DFT results

formula; symmetry; system; functional; remark; result
Ti2V2Ir(110) surface; I4/mmm; slab thickness = 8.6 Å; BLYP; doubtful: it includes the strain energy of another functional's geometry; surface energy γ 1.9 J m⁻²
Hf2VSi2Ge; Cmmm; -; TM; -; V/N 16 Å3/atom